{"formula": "monoclinic zirconium dioxide", "case": "Zr-site Fe, total spin moment of 5 μB in the -1 charge state and 4 μB in the -2 charge state", "xc": "DD-r2SCAN", "(−1/−2) CTL above the VBM [eV]": 3.96, "(−1/−2) CTL below the CBM [eV]": 2.05}
{"formula": "4H-silicon carbide", "case": "complex of Si-site Be and C-site P, charge-state-specific ground-state geometry", "xc": "HSEsol", "remark": "not checked against measurements", "(0/−1) CTL above the VBM [eV]": 0.77, "d(ET − EV)/dp, 0/-1 level [meV/GPa]": 9, "shift per unit pressure of the (0/-1) trap depth measured from the conduction band edge, EC − ET [meV/GPa]": -6}
{"formula": "GaAl₇N₈", "sg": "Cm, No. 8", "case": "Al-site Na, alloy with ordered site occupancy, 2a crystallographic site with 4 adjacent nitrogen atoms, 1.90 Å away on average", "xc": "DD-RSH-CAM", "(+1/0) CTL above the VBM [eV]": 1.49, "(+1/0) CTL below the CBM [eV]": 4.50, "(0/−1) CTL above the VBM [eV]": 1.94, "(0/−1) CTL below the CBM [eV]": 4.05}
{"formula": "rhombohedral perovskite LAO", "case": "complex of Al-site Si and an O vacancy defect, charge-state-specific ground-state geometry", "xc": "DD-r2SCAN", "remark": "the pair may not be bound; not checked against measurements", "(+3/+2) CTL above the VBM [eV]": 3.97}
{"formula": "monoclinic HfO2", "sg": "P21/c", "case": "La on Hf's site next to Sn on Hf's site, in its lowest form at each charge", "xc": "r2SCAN", "remark": "not checked against measurements", "(0/−1) CTL above the VBM [eV]": 0.40, "d(ET − EV)/dp, 0/-1 level [meV/GPa]": 7, "shift per unit pressure of the (0/-1) trap depth measured from the conduction band edge, EC − ET [meV/GPa]": -2}
{"formula": "Ge₄SeS₃", "sg": "P1̄, No. 2", "case": "Ta in an interstitial position, alloy with an ordered atomic arrangement", "xc": "G0W0 from r2SCAN + r2SCAN+rVV10 relaxation energies", "remark": "a lower state may be missing; spin-orbit coupling matters here, and is left out; less sure for a partly filled d or f shell; a charge may not be stable; not converged with the cell's size; not checked against measurements", "(+2/+1) CTL above the VBM [eV]": 0.86, "(+1/0) CTL above the VBM [eV]": 1.03}
{"formula": "3R-molybdenum disulphide", "sg": "R3m, No. 160", "case": "Mo-site La", "xc": "HSE06", "remark": "the carriers may be the host's own; may be too deep; less sure for a partly filled d or f shell; a lower state may be missing; not checked against measurements", "(0/−1) CTL above the VBM [eV]": 0.10}
{"formula": "1T-HfS2", "sg": "P-3m1", "case": "Ir on Hf's site", "xc": "HSE06", "remark": "spin-orbit coupling matters here, and is left out; less sure for a partly filled d or f shell", "(0/−1) CTL above the VBM [eV]": 0.18, "(0/−1) CTL below the CBM [eV]": 1.68}